Simulation summary

Q: What does r²SCAN give for orthorhombic HfNiSi (space group Pnma, no. 62)?
A: The density is 10.18 g/cm³, the cohesive energy is 6.14 eV/atom and the states at Fermi level is 0.12 per eV per atom.